{"formula": "O6PoRa2Zn", "sg": "Fm-3m, No. 225", "xc": "r2SCAN", "average volume per atom [Å^3/atom]": 15}
{"formula": "C10H23NO4", "sg": "P-1", "xc": "r2SCAN+rVV10", "average volume per atom [Å^3/atom]": 7}
{"formula": "Ba4Mg3", "sg": "I4/mmm, No. 139", "xc": "r2SCAN", "average volume per atom [Å^3/atom]": 46}
{"formula": "Ag2AlAuF6", "sg": "C2/m, No. 12", "xc": "r2SCAN", "average volume per atom [Å^3/atom]": 14}